Simulation summary

r2SCAN+rVV10 in VASP run on butanal adsorbed on hydroxylated monoclinic HfO2(-111), with 2.3 terminal OH and 2.3 bridging OH per nm², molecularly adsorbed at 0.76 per nm² (remark: not checked against measurements; a bond of the surface opens) finished: electronic adsorption energy ΔE_ads, exothermic negative = -1.57 eV